DFT results

Calculations on 4H-SiC:N (P63mc, [N] = 1.3×10²¹ cm⁻³, 2.78% of C sites) (dopants: neutral and periodic, site: hexagonal, neighbors: 4 Si, lattice: undoped r2SCAN, site symmetry: 3m, SOC: off) with LAK on r2SCAN geometries (remark: not checked against measurements; another form is close in energy, and other methods may prefer it) yield a ΔE_VBM (doped minus undoped, host cores aligned) of -0.055 eV, a band-unfolding weight of the VBM state of 95 %, a N character of the VBM of 0.7 %, a CBM shift upon doping, with host-core alignment of -0.058 eV, an unfolded weight at the conduction band edge E_c of 100 % and a nitrogen character of the conduction band edge of 1.2 %.
With DFT (r2SCAN), we obtain for N-doped GaAs (F-43m, 3.4×10²⁰ cm⁻³, 1.56% of As sites substituted) (periodic dopants in charge state q = 0, undoped lattice parameters from r2SCAN, w/o SOC) (remark: not checked against measurements) a ΔE_VBM (doped minus undoped, host cores aligned) of -0.018 eV, a band-unfolding weight of the VBM state of 97 %, a N character of the VBM of 0.6 %, a CBM shift upon doping, with host-core alignment of -0.424 eV, an unfolded weight at the conduction band edge E_c of 51 % and a nitrogen character of the conduction band edge of 5.3 %.
With HSE06 on r2SCAN geometries, we obtain for R3m-phase InGaZnO4 doped on the Ga site at Hf/(Hf + Ga) = 11.1 at.% (1.4×10²¹ Hf atoms/cm³) (crystal with separate Ga and Zn layers, neutral dopants in a periodic supercell, undoped r2SCAN lattice parameters, without SOC) (remark: not checked against measurements) a ΔE_VBM (doped minus undoped, host cores aligned) of -0.061 eV, a band-unfolding weight of the VBM state of 95 %, a Hf character of the VBM of 0.3 %, a CBM shift upon doping, with host-core alignment of -0.102 eV, an unfolded weight at the conduction band edge E_c of 98 % and a hafnium character of the conduction band edge of 1.2 %.
Calculations on Sn-doped 3C-SiC (F-43m, 4.5×10²⁰ cm⁻³, 0.926% of C sites substituted) (periodic dopants in charge state q = 0, undoped lattice parameters from r2SCAN, w/o SOC) with DFT (r2SCAN) (remark: not checked against measurements) yield a ΔE_VBM (doped minus undoped, host cores aligned) of -0.082 eV, a band-unfolding weight of the VBM state of 84 %, a Sn character of the VBM of 1.3 %, a CBM shift upon doping, with host-core alignment of -0.010 eV, an unfolded weight at the conduction band edge E_c of 98 % and a tin character of the conduction band edge of 1.2 %.